r2SCAN+rVV10 gives Ruddlesden-Popper Ba2HfO4 (stress-free, space group I4/mmm) (remark: not checked against measurements) an average length of the bonds to barium of 2.857 angstrom, a shortest Ba bond length of 2.631 angstrom, an effective coordination number (ECoN) of Ba of 8.7, a max. Ba displacement from ideal site of 0.07 angstrom, an average length of the bonds to hafnium of 2.084 angstrom and a shortest Hf bond length of 2.076 angstrom.
r2SCAN+rVV10 gives the perovskite phase of BaZrO3 ((110) film at +2% biaxial strain, space group Ibam) (remark: not checked against measurements) an average length of the bonds to barium of 2.984 angstrom, a shortest Ba bond length of 2.925 angstrom, an effective coordination number (ECoN) of Ba of 11.8, a max. Ba displacement from ideal site of 0.00 angstrom, an average length of the bonds to zirconium of 2.117 angstrom and a shortest Zr bond length of 2.105 angstrom.
r2SCAN+rVV10 predicts that the perovskite phase of BaSnO3 (P4/mmm film in (001) orientation, strained -1% along both in-plane directions) (remark: not checked against measurements; functionals give different space groups) has an average length of the bonds to barium of 2.901 angstrom, a shortest Ba bond length of 2.885 angstrom, an effective coordination number (ECoN) of Ba of 12.0, a max. Ba displacement from ideal site of 0.00 angstrom, an average length of the bonds to tin of 2.050 angstrom and a shortest Sn bond length of 2.040 angstrom.
r2SCAN+rVV10 gives Ruddlesden-Popper Ba3Hf2O7 ((001) film at +2% biaxial strain, space group I4/mmm) (remark: not checked against measurements; functionals give different space groups) an average length of the bonds to barium of 2.901 angstrom, a shortest Ba bond length of 2.612 angstrom, an effective coordination number (ECoN) of Ba of 9.6, a max. Ba displacement from ideal site of 0.04 angstrom, an average length of the bonds to hafnium of 2.104 angstrom and a shortest Hf bond length of 2.059 angstrom.